Calculated properties

Mg2CuSn [F-43m], on the lattice of Li2CuSn by PET-MAD-S 1.6 (machine-learned potential) (remark: without LO-TO splitting) => ω<sub>max</sub>(Γ) 354 cm-1